Computed values

Q: What does DFT (r2SCAN) give for orthorhombic SrCuScSeS₂ [Cmcm]?
A: The average partial charge on strontium by Bader partitioning is 1.54 e, the average partial charge on copper by Bader partitioning is 0.36 e, the average partial charge on scandium by Bader partitioning is 1.84 e, the average partial charge on selenium by Bader partitioning is -1.17 e and the average partial charge on sulfur by Bader partitioning is -1.28 e.

Task: estimate the DFT (r2SCAN) result for tetragonal TiCuGe [I4/mmm].
Answer: elastic constant C11 234 GPa, elastic constant C12 118 GPa, elastic constant C13 82.8 GPa, elastic constant C33 280 GPa, elastic constant C44 70.7 GPa and elastic constant C66 133 GPa

Q: What does DFT (r2SCAN) give for hexagonal Hf₆IrTe₂ [P6̄2m]?
A: The absorption cross section per unit volume of a small sphere in water from 400 to 700 nm is 13 μm²/μm³ and the absorption cross section per unit volume of a small sphere in water from 700 to 1350 nm is 3.9 μm²/μm³.

Task: estimate the DFT (r2SCAN) result for tetragonal ScFe₂Al₄ [I4/mmm].
Answer: electric field gradient Vzz at Sc 1.34 ×10²¹ V/m², EFG asymmetry parameter η at the Sc site 0.14, Sc quadrupolar coupling constant CQ (absolute value) 7.12 MHz, highest NQR transition frequency for Sc 1.52 MHz, electric field gradient Vzz at Fe -5.10 ×10²¹ V/m² and EFG asymmetry parameter η at the Fe site 0.41

Task: estimate the r2SCAN+U result for KLi3Fe(C2O4)3 [C2/c].
Answer: n(K 3p) per atom summed over filled states 6.0, DOS-weighted average of E − E_VBM over occupied K 3p states -13.37 eV, n(Fe 3d) per atom summed over filled states 6.2, DOS-weighted average of E − E_VBM over occupied Fe 3d states -3.16 eV, n(C 2p) per atom summed over filled states 1.4 and DOS-weighted average of E − E_VBM over occupied C 2p states -6.89 eV

Task: estimate the r2SCAN+rVV10 result for IBr3Cl2 [C2/c].
Answer: Cl quadrupolar coupling constant CQ (absolute value) 39.1 MHz and highest NQR transition frequency for Cl 22.1 MHz

Q: What does DFT (r2SCAN) give for monoclinic Hg₂IrF₈ [C2/m]?
A: The magnetisation μ0M is 0.075 T.

Task: estimate the DFT (r2SCAN) result for Ca2LaAl9 [R-3m] (remark: metallic, and in good metals electrons carry most of the heat).
Answer: electronic thermal conductivity from the Wiedemann–Franz law at 300 K 22 W/m·K, Pugh ratio (K/G) 1.64, speed of longitudinal sound waves 6.30 km/s, S-wave velocity VS 3.65 km/s, mean sound speed 4.05 km/s, Debye temperature θD 441 K and minimum lattice thermal conductivity κ_min 1.0 W/m·K

Q: What does DFT (r2SCAN) give for Na2RhO3 [C2/m]?
A: The average Bader volume of Na is 7.6 Å3, the average Bader volume of Rh is 11.4 Å3 and the average Bader volume of O is 13.2 Å3.

Q: What does DFT (r2SCAN) give for cubic Sc₃Sn [Pm3̄m]?
A: The magnetisation μ0M is 0.34 T and the spin polarization at the Fermi level is 55 %.

Q: What does DFT (r2SCAN) give for Y3Mg3Ag2Al [P-62m]?
A: The interband imaginary permittivity ε″ at 0.5 eV is 65, the interband imaginary permittivity ε″ at 0.75 eV is 41, the interband imaginary permittivity ε″ at 1 eV is 30, the interband imaginary permittivity ε″ at 1.25 eV is 27, the interband imaginary permittivity ε″ at 1.5 eV is 22 and the interband imaginary permittivity ε″ at 2 eV is 17.

Task: estimate the DFT (r2SCAN) result for tetragonal Ba₂Zn₃Ga₅ [P4̄m2].
Answer: Ba 5d partial density of states at the Fermi level per eV per Ba atom 0.57, Zn 3d partial density of states at the Fermi level per eV per Zn atom 0.010, Ga 4s partial density of states at the Fermi level per eV per Ga atom 0.048 and Ga 4p partial density of states at the Fermi level per eV per Ga atom 0.34